Simulation summary

According to r²SCAN-D4/SMD//B3LYP-D4, Si-Br scission by OH⁻ (aq., SiH2(SiH3)-Br cluster for post-halogen-etch Si) (3 additional explicit water molecules, 1 M etchant, direct pathway without adduct formation) (remark: this method missed its lab check; no saddle was found, so a constrained structure stands in for it) has a Gibbs energy of the transition state relative to the separated reactants (Si-O forms, Si-Br breaks and H transfer, 25 °C) of 30.5 kJ/mol.